Simulation summary

bare W(110), tetrakis(dimethylamido)hafnium adsorbed on a full inhibitor layer of pyridine (bound by pyridine → C5H4N* + ½ H2; 4.7 per nm²), less one molecule per cell,, 1.48 nm² cell, gas at 10 Pa
functional: transition-state theory on rev-vdW-DF2//r2SCAN+rVV10
remark: not checked against measurements; with estimated vibrations
log10 θ_eq of the intact molecule at 250 °C, neglecting reactions: -7.3